Computed values

rVV10 gives CaZnCdGaAl (space group C2, monoclinic) (remark: doubtful: it includes the strain energy of another functional's geometry) an energy of mixing from CaZn2GaAl and CaCd2GaAl in the Imm2 structure of 14.30 meV/atom.